clean surface of Al2O3 in the amorphous phase, surface Al atom (bonded to 3 O, and to F of the adsorbate; 0.6 Å below the adsorbate-free surface's top heavy atom) beside reacted HF (split into F (on Al) and H (on O)), coverage 0.90 per nm² by PBEsol ΔSCF on r2SCAN+rVV10 geometries (remark: its lab check passed, but had no case like this; one small patch, and a learned potential made the glass; its calibration, in a metal, may not carry over; other products may be lower) → Al 2p3/2 core ionization energy (relative to the vacuum level of the surface with no adsorbate, calibrated using one experimental peak) 80.26 eV